Relaxed structures from a DFT study of Ru substituting for Ti at the coincidence interface of C54 TiSi2(001) with Si-terminated 3C-SiC(111)

They can include metastable forms and reference structures, such as a clean host or a free molecule. Learned potentials proposed many of the starting structures, and made any amorphous part.

A slab (C28RuSi70Ti20, net moment 1 μB), relaxed in r2SCAN with the first 23 atoms held:
119
Lattice="7.1153 4.1324 0 -7.1577 4.1324 0 0 0 36.32" pbc="T T F"
Si 2.013 2.316 14.02
Si -1.06 2.913 13.993
Si 0.956 5.28 13.977
Si -2.12 5.855 14.02
Si -0.066 8.226 14.012
Si -4.133 3.515 14.056
Si 4.022 4.667 14.057
C -3.802 5.279 14.547
C 0.277 1.771 14.618
C -0.731 4.649 14.614
C -2.76 2.281 14.693
C 5.426 3.492 14.686
C 2.333 4.121 14.692
C 1.263 7.054 14.693
Ti -1.344 1.059 16.422
Si 0.933 2.021 16.514
Si -1.376 4.418 16.481
Ti 0.907 5.341 16.52
Si -3.173 2.805 16.6
Si 2.775 3.618 16.587
Si -6.112 3.726 16.58
Si -1.448 6.82 16.588
Ti -3.806 5.271 16.728
Si 2.006 2.318 6.502
Si -1.057 2.916 6.504
Si -4.112 3.499 6.499
Si 4.035 4.677 6.501
Si 0.969 5.273 6.504
Si -2.089 5.854 6.5
Si -0.062 8.226 6.503
C 0.304 1.733 7.103
C -2.753 2.316 7.102
C 5.397 3.494 7.097
C 2.332 4.092 7.099
C -0.728 4.682 7.11
C -3.79 5.271 7.101
C 1.302 7.046 7.101
Si 0.304 1.729 9.001
Si -2.756 2.318 8.999
Si 5.394 3.498 8.995
Si 2.331 4.09 8.997
Si -0.733 4.682 9.002
Si -3.791 5.273 8.999
Si 1.302 7.043 8.999
C -1.395 1.134 9.616
C 3.695 2.912 9.617
C 0.629 3.502 9.614
C -2.433 4.091 9.619
C -5.487 4.682 9.621
C 2.664 5.857 9.62
C -0.396 6.454 9.614
Si -1.398 1.134 11.506
Si 3.695 2.909 11.511
Si 0.625 3.494 11.5
Si -2.439 4.093 11.511
Si -5.484 4.683 11.516
Si 2.671 5.859 11.511
Si -0.405 6.46 11.501
C 1.986 2.336 12.121
C -1.083 2.905 12.113
C -4.131 3.482 12.143
C 0.964 5.272 12.117
C -2.089 5.869 12.121
C -0.07 8.229 12.126
C 4.029 4.672 12.152
Ti -0.23 3.206 18.561
Si -0.166 0.469 18.716
Si -2.61 1.715 18.68
Ti -4.899 3.182 18.685
Ti 4.456 3.225 18.678
Si 2.186 4.678 18.693
Si -0.288 5.945 18.738
Si 2.103 1.782 18.827
Si -2.56 4.638 18.831
Si -0.262 1.821 20.803
Ti -2.601 3.172 20.846
Si -0.193 4.586 20.81
Ti 2.148 3.236 20.854
Si -4.971 4.57 20.862
Si 4.58 4.585 20.862
Si 2.09 5.947 20.86
Si -2.635 5.976 20.867
Ti -0.244 7.339 20.862
Ti 0.97 1.144 22.965
Si -1.366 2.548 22.969
Si 3.365 2.534 22.976
Si -3.818 3.879 22.98
Si 0.921 3.876 22.983
Si 5.687 3.873 22.976
Ti -1.416 5.265 22.977
Ti 3.337 5.278 22.99
Si 0.988 6.659 22.981
Ti -1.401 1.137 25.086
Si 1.004 2.543 25.089
Si -3.769 2.553 25.127
Si -6.21 3.859 25.092
Si -1.462 3.866 25.121
Si 3.309 3.875 25.098
Ti -3.794 5.277 25.104
Ti 0.929 5.277 25.129
Si -1.384 6.668 25.121
Si -0.079 0.63 27.17
Si -2.648 1.673 27.219
Ti -0.184 3.227 27.243
Ti 4.482 3.171 27.21
Si 2.147 4.602 27.248
Si 2.145 1.808 27.258
Ti -4.998 3.23 27.298
Si -2.576 4.643 27.278
Si -0.352 5.899 27.286
Ru -2.522 3.049 29.082
Si 0.155 7.48 29.107
Si -4.205 4.845 29.34
Si 2.483 5.828 29.343
Ti 2.134 3.23 29.411
Si -0.227 1.834 29.455
Si 4.598 4.546 29.458
Ti -1.908 6.048 29.48
Si -0.248 4.211 29.777

A slab (C28RuSi70Ti20, net moment 0.5 μB), relaxed in r2SCAN with the first 23 atoms held:
119
Lattice="7.1153 4.1324 0 -7.1577 4.1324 0 0 0 36.32" pbc="T T F"
Si 2.013 2.316 14.02
Si -1.06 2.913 13.993
Si 0.956 5.28 13.977
Si -2.12 5.855 14.02
Si -0.066 8.226 14.012
Si -4.133 3.515 14.056
Si 4.022 4.667 14.057
C -3.802 5.279 14.547
C 0.277 1.771 14.618
C -0.731 4.649 14.614
C -2.76 2.281 14.693
C 5.426 3.492 14.686
C 2.333 4.121 14.692
C 1.263 7.054 14.693
Ti -1.344 1.059 16.422
Si 0.933 2.021 16.514
Si -1.376 4.418 16.481
Ti 0.907 5.341 16.52
Si -3.173 2.805 16.6
Si 2.775 3.618 16.587
Si -6.112 3.726 16.58
Si -1.448 6.82 16.588
Ti -3.806 5.271 16.728
Si 2.006 2.318 6.502
Si -1.057 2.916 6.504
Si -4.112 3.499 6.499
Si 4.035 4.677 6.502
Si 0.969 5.273 6.504
Si -2.089 5.854 6.5
Si -0.063 8.226 6.503
C 0.304 1.733 7.103
C -2.753 2.316 7.102
C 5.397 3.494 7.097
C 2.332 4.092 7.099
C -0.728 4.682 7.11
C -3.79 5.271 7.101
C 1.302 7.046 7.101
Si 0.304 1.729 9.001
Si -2.756 2.318 8.999
Si 5.394 3.498 8.995
Si 2.331 4.09 8.998
Si -0.733 4.682 9.002
Si -3.791 5.273 8.999
Si 1.302 7.044 9
C -1.395 1.134 9.616
C 3.695 2.912 9.617
C 0.629 3.503 9.614
C -2.433 4.091 9.619
C -5.487 4.682 9.621
C 2.664 5.857 9.62
C -0.396 6.454 9.614
Si -1.398 1.134 11.506
Si 3.695 2.909 11.511
Si 0.625 3.494 11.5
Si -2.439 4.093 11.512
Si -5.484 4.684 11.516
Si 2.671 5.859 11.511
Si -0.405 6.46 11.501
C 1.986 2.336 12.121
C -1.083 2.905 12.113
C -4.131 3.482 12.143
C 0.964 5.272 12.117
C -2.089 5.87 12.121
C -0.07 8.229 12.126
C 4.029 4.672 12.152
Ti -0.23 3.201 18.56
Si -0.167 0.462 18.718
Si -2.612 1.71 18.678
Ti -4.9 3.177 18.686
Ti 4.454 3.219 18.673
Si 2.186 4.673 18.694
Si -0.29 5.941 18.739
Si 2.1 1.779 18.83
Si -2.561 4.632 18.829
Si -0.253 1.812 20.806
Ti -2.594 3.165 20.842
Si -0.184 4.582 20.812
Ti 2.15 3.234 20.861
Si -4.971 4.564 20.865
Si 4.586 4.58 20.851
Si 2.088 5.944 20.864
Si -2.632 5.969 20.86
Ti -0.238 7.33 20.866
Ti 0.975 1.135 22.98
Si -1.358 2.548 22.965
Si 3.374 2.522 22.971
Si -3.817 3.857 22.968
Si 0.914 3.871 23
Si 5.688 3.873 22.97
Ti -1.424 5.252 22.973
Ti 3.349 5.267 22.978
Si 0.992 6.64 22.998
Ti -1.371 1.138 25.072
Si -3.751 2.514 25.11
Si 1.024 2.539 25.125
Si -6.207 3.851 25.109
Si -1.458 3.88 25.135
Si 3.255 3.858 25.087
Ti -3.804 5.26 25.083
Si -1.348 6.668 25.097
Ti 0.932 5.261 25.173
Ru 4.56 3.263 27.037
Si -0.147 0.481 27.225
Si -2.608 1.732 27.199
Si 2.161 1.777 27.247
Ti -4.958 3.178 27.301
Ti -0.238 3.171 27.292
Si -2.64 4.605 27.273
Si 2.17 4.552 27.27
Si -0.342 5.964 27.288
Si 0.356 7.289 29.236
Ti -2.461 3.015 29.328
Si 4.649 4.394 29.308
Si -4.32 4.79 29.326
Ti 2.243 3.145 29.392
Si 2.438 5.742 29.359
Ti -1.888 5.929 29.409
Si -0.122 1.717 29.483
Si -0.084 4.109 29.837

A slab (C28RuSi70Ti20, net moment 1 μB), relaxed in r2SCAN with the first 23 atoms held:
119
Lattice="7.1153 4.1324 0 -7.1577 4.1324 0 0 0 36.32" pbc="T T F"
Si 2.013 2.316 14.02
Si -1.06 2.913 13.993
Si 0.956 5.28 13.977
Si -2.12 5.855 14.02
Si -0.066 8.226 14.012
Si -4.133 3.515 14.056
Si 4.022 4.667 14.057
C -3.802 5.279 14.547
C 0.277 1.771 14.618
C -0.731 4.649 14.614
C -2.76 2.281 14.693
C 5.426 3.492 14.686
C 2.333 4.121 14.692
C 1.263 7.054 14.693
Ti -1.344 1.059 16.422
Si 0.933 2.021 16.514
Si -1.376 4.418 16.481
Ti 0.907 5.341 16.52
Si -3.173 2.805 16.6
Si 2.775 3.618 16.587
Si -6.112 3.726 16.58
Si -1.448 6.82 16.588
Ti -3.806 5.271 16.728
Ru -2.422 4.091 4.674
Si -1.22 3.043 6.382
Si -3.927 3.574 6.383
Si -2.124 5.656 6.382
Si 2.033 2.31 6.521
Si 4.027 4.707 6.521
Si 0.946 5.255 6.524
Si -0.064 8.223 6.745
C 0.259 1.757 6.966
C 5.394 3.444 6.965
C 1.348 7.071 6.968
C 2.331 4.092 7.094
C -2.767 2.286 7.199
C -0.697 4.69 7.201
C -3.813 5.298 7.199
Si 0.289 1.739 8.969
Si -2.76 2.315 9.028
Si 5.391 3.481 8.966
Si 2.33 4.09 8.991
Si -0.729 4.682 9.029
Si -3.794 5.278 9.029
Si 1.318 7.051 8.97
C -1.393 1.121 9.605
C 3.701 2.923 9.62
C 0.633 3.491 9.615
C -2.433 4.093 9.649
C -5.502 4.686 9.611
C 2.651 5.858 9.622
C -0.387 6.464 9.603
Si -1.394 1.128 11.502
Si 3.702 2.916 11.512
Si 0.627 3.484 11.501
Si -2.439 4.093 11.521
Si -5.492 4.684 11.512
Si 2.66 5.862 11.512
Si -0.401 6.467 11.496
C 1.991 2.334 12.119
C -1.082 2.899 12.114
C -4.137 3.484 12.144
C 0.959 5.268 12.115
C -2.086 5.874 12.122
C -0.07 8.23 12.131
C 4.028 4.678 12.15
Ti -0.23 3.203 18.561
Si -0.165 0.464 18.715
Si -2.613 1.709 18.679
Ti -4.899 3.178 18.684
Ti 4.455 3.221 18.678
Si 2.187 4.675 18.694
Si -0.288 5.942 18.738
Si 2.101 1.778 18.831
Si -2.562 4.636 18.833
Si -0.26 1.81 20.803
Ti -2.596 3.164 20.843
Si -0.196 4.585 20.81
Ti 2.15 3.235 20.859
Si -4.969 4.564 20.865
Si 4.587 4.584 20.861
Si 2.093 5.945 20.859
Si -2.64 5.974 20.868
Ti -0.244 7.333 20.862
Ti 0.972 1.137 22.969
Si -1.358 2.541 22.971
Si 3.37 2.533 22.985
Si -3.817 3.862 22.975
Si 0.913 3.876 22.989
Si 5.689 3.863 22.984
Ti -1.421 5.266 22.974
Ti 3.337 5.262 22.984
Si 0.99 6.653 22.983
Ti -1.407 1.125 25.092
Si -3.745 2.523 25.124
Si 0.998 2.539 25.094
Si -6.196 3.847 25.082
Si -1.465 3.864 25.109
Si 3.332 3.88 25.141
Ti -3.79 5.263 25.095
Ti 0.949 5.271 25.149
Si -1.403 6.649 25.155
Si -0.091 0.607 27.163
Si 2.112 1.765 27.231
Si -2.501 1.966 27.234
Si 2.056 4.433 27.227
Ti -4.974 3.152 27.288
Ti -0.237 3.185 27.311
Ti 4.505 3.15 27.317
Si -2.602 4.512 27.273
Si -0.331 5.823 27.285
Si 3.088 5.527 29.021
Si 0.038 7.477 29.056
Si -4.111 4.779 29.169
Si -0.635 1.656 29.412
Ti 2.415 3.117 29.399
Ti -1.712 5.651 29.446
Si 0.087 3.885 29.906
Si 4.853 4.045 29.91

A slab (C28RuSi70Ti20, net moment 1 μB), relaxed in r2SCAN with the first 23 atoms held:
119
Lattice="7.1153 4.1324 0 -7.1577 4.1324 0 0 0 36.32" pbc="T T F"
Si 2.013 2.316 14.02
Si -1.06 2.913 13.993
Si 0.956 5.28 13.977
Si -2.12 5.855 14.02
Si -0.066 8.226 14.012
Si -4.133 3.515 14.056
Si 4.022 4.667 14.057
C -3.802 5.279 14.547
C 0.277 1.771 14.618
C -0.731 4.649 14.614
C -2.76 2.281 14.693
C 5.426 3.492 14.686
C 2.333 4.121 14.692
C 1.263 7.054 14.693
Ti -1.344 1.059 16.422
Si 0.933 2.021 16.514
Si -1.376 4.418 16.481
Ti 0.907 5.341 16.52
Si -3.173 2.805 16.6
Si 2.775 3.618 16.587
Si -6.112 3.726 16.58
Si -1.448 6.82 16.588
Ti -3.806 5.271 16.728
Ru -3.792 5.273 4.943
Si 2.064 2.265 6.516
Si -1.053 2.92 6.475
Si -4.1 3.58 6.514
Si 4.028 4.675 6.473
Si 0.971 5.27 6.485
Si -2.168 5.838 6.514
Si -0.054 8.219 6.476
C 0.317 1.731 7.067
C -2.76 2.328 7.061
C 5.394 3.488 7.064
C 2.331 4.074 7.07
C -0.742 4.695 7.072
C 1.318 7.046 7.072
C -3.789 5.272 7.301
Si 0.309 1.727 8.982
Si -2.758 2.324 8.978
Si 5.391 3.496 8.978
Si 2.334 4.085 8.984
Si -0.739 4.685 8.984
Si 1.306 7.046 8.986
Si -3.791 5.273 9.097
C -1.395 1.136 9.592
C 3.699 2.926 9.642
C 0.628 3.504 9.597
C -2.422 4.082 9.642
C -5.5 4.677 9.646
C 2.665 5.856 9.604
C -0.396 6.455 9.598
Si -1.398 1.135 11.496
Si 3.698 2.919 11.522
Si 0.626 3.494 11.492
Si -2.431 4.085 11.522
Si -5.495 4.681 11.528
Si 2.671 5.86 11.504
Si -0.406 6.459 11.493
C 1.986 2.337 12.121
C -1.077 2.9 12.115
C -4.132 3.481 12.144
C 0.964 5.272 12.111
C -2.088 5.869 12.122
C -0.077 8.227 12.127
C 4.031 4.68 12.154
Ti -0.233 3.199 18.561
Si -0.167 0.461 18.715
Si -2.615 1.705 18.679
Ti -4.901 3.175 18.684
Ti 4.452 3.217 18.678
Si 2.184 4.671 18.694
Si -0.29 5.938 18.738
Si 2.099 1.775 18.831
Si -2.564 4.632 18.833
Si -0.263 1.806 20.803
Ti -2.6 3.16 20.843
Si -0.2 4.58 20.81
Ti 2.146 3.23 20.859
Si -4.973 4.559 20.864
Si 4.583 4.579 20.861
Si 2.089 5.941 20.858
Si -2.644 5.969 20.868
Ti -0.248 7.328 20.862
Ti 0.966 1.13 22.969
Si -1.363 2.534 22.971
Si 3.364 2.526 22.985
Si -3.823 3.856 22.974
Si 0.908 3.869 22.988
Si 5.683 3.856 22.983
Ti -1.426 5.259 22.973
Ti 3.332 5.255 22.984
Si 0.985 6.646 22.982
Ti -1.413 1.118 25.092
Si -3.751 2.516 25.124
Si 0.992 2.532 25.094
Si -6.202 3.839 25.082
Si -1.472 3.857 25.108
Si 3.326 3.873 25.14
Ti -3.797 5.256 25.095
Ti 0.943 5.264 25.149
Si -1.409 6.641 25.155
Si -0.099 0.598 27.163
Si 2.105 1.756 27.231
Si -2.508 1.958 27.234
Si 2.048 4.424 27.227
Ti -4.981 3.144 27.287
Ti 4.497 3.142 27.316
Ti -0.244 3.176 27.31
Si -2.609 4.503 27.272
Si -0.339 5.815 27.286
Si 3.08 5.519 29.021
Si 0.03 7.469 29.056
Si -4.118 4.771 29.169
Si -0.645 1.648 29.411
Ti 2.407 3.109 29.398
Ti -1.72 5.643 29.446
Si 0.08 3.877 29.906
Si 4.845 4.036 29.91

A slab (C28RuSi70Ti20, net moment 7 μB), relaxed in r2SCAN with the first 23 atoms held:
119
Lattice="7.1153 4.1324 0 -7.1577 4.1324 0 0 0 36.32" pbc="T T F"
Si 2.013 2.316 14.02
Si -1.06 2.913 13.993
Si 0.956 5.28 13.977
Si -2.12 5.855 14.02
Si -0.066 8.226 14.012
Si -4.133 3.515 14.056
Si 4.022 4.667 14.057
C -3.802 5.279 14.547
C 0.277 1.771 14.618
C -0.731 4.649 14.614
C -2.76 2.281 14.693
C 5.426 3.492 14.686
C 2.333 4.121 14.692
C 1.263 7.054 14.693
Ti -1.344 1.059 16.422
Si 0.933 2.021 16.514
Si -1.376 4.418 16.481
Ti 0.907 5.341 16.52
Si -3.173 2.805 16.6
Si 2.775 3.618 16.587
Si -6.112 3.726 16.58
Si -1.448 6.82 16.588
Ti -3.806 5.271 16.728
Si 2.005 2.319 6.497
Si -1.055 2.909 6.499
Si -4.116 3.5 6.497
Si 4.033 4.681 6.497
Si 0.971 5.271 6.498
Si -2.091 5.861 6.495
Si -0.061 8.222 6.499
C 0.308 1.728 7.105
C -2.754 2.319 7.103
C 5.396 3.499 7.1
C 2.334 4.09 7.102
C -0.729 4.681 7.101
C -3.789 5.272 7.102
C 1.302 7.042 7.105
Si 0.305 1.727 9.002
Si -2.756 2.319 8.999
Si 5.393 3.499 8.996
Si 2.332 4.089 8.998
Si -0.733 4.682 8.997
Si -3.791 5.272 8.999
Si 1.302 7.042 9.001
C -1.395 1.135 9.617
C 3.696 2.911 9.618
C 0.629 3.503 9.613
C -2.432 4.092 9.618
C -5.486 4.681 9.623
C 2.664 5.856 9.621
C -0.397 6.453 9.613
Si -1.398 1.135 11.507
Si 3.695 2.909 11.511
Si 0.625 3.494 11.499
Si -2.438 4.093 11.511
Si -5.484 4.683 11.516
Si 2.671 5.859 11.512
Si -0.405 6.46 11.5
C 1.986 2.336 12.121
C -1.083 2.905 12.113
C -4.13 3.482 12.143
C 0.964 5.272 12.117
C -2.089 5.869 12.121
C -0.07 8.229 12.125
C 4.029 4.672 12.152
Ti -0.23 3.201 18.561
Si -0.166 0.465 18.717
Si -2.611 1.713 18.68
Ti -4.901 3.177 18.683
Ti 4.455 3.22 18.681
Si 2.184 4.675 18.693
Si -0.289 5.941 18.738
Si 2.1 1.774 18.829
Si -2.563 4.63 18.831
Si -0.265 1.813 20.805
Si -0.195 4.579 20.808
Ti -2.601 3.166 20.85
Ti 2.148 3.231 20.852
Si -4.972 4.564 20.865
Si 4.581 4.582 20.865
Si 2.088 5.945 20.86
Si -2.635 5.97 20.866
Ti -0.247 7.334 20.862
Ti 0.968 1.136 22.975
Si -1.365 2.539 22.98
Si 3.362 2.52 22.971
Si -3.825 3.86 22.987
Si 0.921 3.87 22.976
Si 5.687 3.869 22.981
Ti -1.419 5.253 22.973
Ti 3.333 5.27 22.991
Si 0.987 6.66 22.981
Ti -1.406 1.124 25.102
Si -3.75 2.536 25.146
Si 0.963 2.545 25.099
Si -6.201 3.849 25.111
Si -1.48 3.857 25.124
Si 3.317 3.861 25.084
Ti -3.78 5.267 25.102
Ti 0.924 5.269 25.117
Si -1.382 6.653 25.108
Si -0.109 0.547 27.19
Si 2.073 1.724 27.19
Ti 4.47 3.129 27.192
Si 2.166 4.644 27.199
Si -2.61 1.697 27.279
Ti -4.964 3.188 27.33
Ti -0.262 3.179 27.278
Si -2.612 4.574 27.315
Si -0.327 5.904 27.279
Ru 2.152 3.179 29.055
Si 0.265 7.445 29.182
Si -4.207 4.951 29.296
Ti -2.426 2.977 29.426
Si 2.316 5.697 29.386
Ti -1.821 5.987 29.434
Si 0 1.791 29.509
Si 4.466 4.434 29.483
Si 0.006 4.193 29.782

A slab (C28RuSi70Ti20, net moment 7 μB), relaxed in r2SCAN with the first 23 atoms held:
119
Lattice="7.1153 4.1324 0 -7.1577 4.1324 0 0 0 36.32" pbc="T T F"
Si 2.013 2.316 14.02
Si -1.06 2.913 13.993
Si 0.956 5.28 13.977
Si -2.12 5.855 14.02
Si -0.066 8.226 14.012
Si -4.133 3.515 14.056
Si 4.022 4.667 14.057
C -3.802 5.279 14.547
C 0.277 1.771 14.618
C -0.731 4.649 14.614
C -2.76 2.281 14.693
C 5.426 3.492 14.686
C 2.333 4.121 14.692
C 1.263 7.054 14.693
Ti -1.344 1.059 16.422
Si 0.933 2.021 16.514
Si -1.376 4.418 16.481
Ti 0.907 5.341 16.52
Si -3.173 2.805 16.6
Si 2.775 3.618 16.587
Si -6.112 3.726 16.58
Si -1.448 6.82 16.588
Ti -3.806 5.271 16.728
Si 2.005 2.319 6.497
Si -1.055 2.909 6.499
Si -4.116 3.5 6.497
Si 4.033 4.68 6.497
Si 0.972 5.271 6.499
Si -2.091 5.861 6.495
Si -0.061 8.222 6.499
C 0.308 1.728 7.105
C -2.754 2.319 7.103
C 5.396 3.499 7.1
C 2.334 4.09 7.102
C -0.728 4.681 7.101
C -3.789 5.272 7.102
C 1.303 7.042 7.105
Si 0.305 1.727 9.002
Si -2.756 2.319 8.999
Si 5.394 3.499 8.996
Si 2.332 4.089 8.998
Si -0.733 4.682 8.997
Si -3.791 5.272 8.999
Si 1.302 7.042 9.001
C -1.395 1.135 9.617
C 3.696 2.912 9.618
C 0.629 3.503 9.613
C -2.432 4.092 9.618
C -5.486 4.681 9.623
C 2.664 5.856 9.621
C -0.397 6.454 9.613
Si -1.398 1.135 11.507
Si 3.695 2.909 11.511
Si 0.625 3.494 11.499
Si -2.438 4.093 11.511
Si -5.484 4.683 11.516
Si 2.671 5.859 11.512
Si -0.405 6.46 11.5
C 1.986 2.336 12.121
C -1.083 2.905 12.113
C -4.13 3.482 12.143
C 0.964 5.272 12.117
C -2.089 5.869 12.121
C -0.07 8.229 12.125
C 4.029 4.672 12.152
Ti -0.231 3.204 18.561
Si -0.168 0.466 18.716
Si -2.611 1.712 18.679
Ti -4.9 3.179 18.685
Ti 4.455 3.221 18.678
Si 2.184 4.675 18.694
Si -0.29 5.942 18.738
Si 2.102 1.778 18.828
Si -2.562 4.634 18.831
Si -0.264 1.818 20.803
Ti -2.602 3.168 20.846
Si -0.194 4.582 20.81
Ti 2.147 3.232 20.854
Si -4.973 4.566 20.862
Si 4.579 4.582 20.861
Si 2.089 5.944 20.86
Si -2.636 5.973 20.867
Ti -0.245 7.335 20.862
Ti 0.968 1.14 22.965
Si -1.368 2.545 22.968
Si 3.364 2.53 22.975
Si -3.82 3.875 22.98
Si 0.919 3.873 22.983
Si 5.686 3.869 22.976
Ti -1.418 5.261 22.977
Ti 3.336 5.275 22.99
Si 0.987 6.654 22.981
Ti -1.403 1.134 25.084
Si 1.002 2.539 25.09
Si -3.771 2.55 25.128
Si -6.212 3.854 25.091
Si -1.464 3.862 25.121
Si 3.307 3.871 25.098
Ti -3.796 5.273 25.104
Ti 0.927 5.272 25.129
Si -1.386 6.664 25.12
Si -0.081 0.628 27.168
Si -2.651 1.669 27.218
Ti -0.186 3.223 27.244
Ti 4.481 3.167 27.21
Si 2.146 4.598 27.25
Si 2.144 1.803 27.259
Ti -5.002 3.225 27.299
Si -2.581 4.638 27.278
Si -0.354 5.894 27.287
Ru -2.526 3.042 29.082
Si 0.141 7.481 29.104
Si -4.21 4.838 29.341
Si 2.479 5.822 29.346
Ti 2.13 3.225 29.413
Si -0.231 1.83 29.456
Si 4.595 4.541 29.457
Ti -1.914 6.043 29.479
Si -0.253 4.207 29.779

A slab (C28RuSi70Ti20, net moment 5 μB), relaxed in r2SCAN with the first 23 atoms held:
119
Lattice="7.1153 4.1324 0 -7.1577 4.1324 0 0 0 36.32" pbc="T T F"
Si 2.013 2.316 14.02
Si -1.06 2.913 13.993
Si 0.956 5.28 13.977
Si -2.12 5.855 14.02
Si -0.066 8.226 14.012
Si -4.133 3.515 14.056
Si 4.022 4.667 14.057
C -3.802 5.279 14.547
C 0.277 1.771 14.618
C -0.731 4.649 14.614
C -2.76 2.281 14.693
C 5.426 3.492 14.686
C 2.333 4.121 14.692
C 1.263 7.054 14.693
Ti -1.344 1.059 16.422
Si 0.933 2.021 16.514
Si -1.376 4.418 16.481
Ti 0.907 5.341 16.52
Si -3.173 2.805 16.6
Si 2.775 3.618 16.587
Si -6.112 3.726 16.58
Si -1.448 6.82 16.588
Ti -3.806 5.271 16.728
Ru -3.792 5.271 4.945
Si 2.065 2.265 6.517
Si -1.055 2.916 6.473
Si -4.1 3.579 6.516
Si 4.028 4.678 6.471
Si 0.972 5.272 6.483
Si -2.167 5.838 6.513
Si -0.055 8.22 6.473
C 0.319 1.731 7.068
C -2.761 2.328 7.065
C 5.394 3.49 7.063
C 2.33 4.074 7.07
C -0.74 4.694 7.069
C 1.318 7.047 7.074
C -3.788 5.273 7.3
Si 0.31 1.728 8.983
Si -2.758 2.324 8.98
Si 5.391 3.496 8.977
Si 2.333 4.084 8.984
Si -0.738 4.685 8.982
Si 1.307 7.046 8.987
Si -3.791 5.273 9.096
C -1.395 1.136 9.592
C 3.699 2.926 9.642
C 0.628 3.504 9.597
C -2.421 4.083 9.642
C -5.5 4.677 9.647
C 2.664 5.855 9.604
C -0.396 6.455 9.597
Si -1.398 1.135 11.496
Si 3.698 2.92 11.522
Si 0.626 3.495 11.492
Si -2.43 4.085 11.522
Si -5.495 4.681 11.528
Si 2.671 5.86 11.504
Si -0.406 6.459 11.492
C 1.986 2.338 12.121
C -1.077 2.9 12.115
C -4.131 3.481 12.144
C 0.964 5.272 12.111
C -2.088 5.869 12.122
C -0.077 8.227 12.127
C 4.031 4.68 12.154
Ti -0.232 3.201 18.561
Si -0.166 0.463 18.715
Si -2.614 1.707 18.679
Ti -4.9 3.177 18.684
Ti 4.453 3.219 18.678
Si 2.186 4.673 18.694
Si -0.288 5.941 18.738
Si 2.1 1.777 18.831
Si -2.563 4.634 18.833
Si -0.262 1.808 20.803
Ti -2.598 3.162 20.843
Si -0.198 4.583 20.81
Ti 2.148 3.233 20.859
Si -4.971 4.562 20.864
Si 4.585 4.582 20.861
Si 2.091 5.943 20.858
Si -2.642 5.972 20.868
Ti -0.246 7.331 20.862
Ti 0.969 1.133 22.969
Si -1.361 2.538 22.971
Si 3.367 2.53 22.985
Si -3.82 3.859 22.974
Si 0.91 3.872 22.988
Si 5.686 3.86 22.983
Ti -1.424 5.262 22.974
Ti 3.334 5.258 22.984
Si 0.987 6.65 22.983
Ti -1.41 1.122 25.092
Si -3.748 2.52 25.124
Si 0.995 2.535 25.094
Si -6.199 3.843 25.082
Si -1.469 3.861 25.109
Si 3.328 3.877 25.141
Ti -3.794 5.26 25.095
Ti 0.946 5.268 25.149
Si -1.406 6.645 25.155
Si -0.095 0.603 27.163
Si 2.109 1.76 27.231
Si -2.504 1.963 27.234
Si 2.052 4.428 27.227
Ti -4.977 3.148 27.288
Ti 4.501 3.146 27.316
Ti -0.241 3.181 27.31
Si -2.606 4.508 27.273
Si -0.336 5.819 27.286
Si 3.085 5.523 29.021
Si 0.032 7.474 29.055
Si -4.114 4.775 29.169
Si -0.642 1.654 29.411
Ti 2.411 3.114 29.399
Ti -1.716 5.648 29.447
Si 0.083 3.883 29.905
Si 4.85 4.041 29.91
